DFT results

[MACE-MPA-0 (machine-learned potential)] MgLaPd2Al (I-4m2): B_0 = 71 GPa
[PBEsol] Pd3InCu2 (P-3m1): resistivity ρ at 300 K = 7 μΩ cm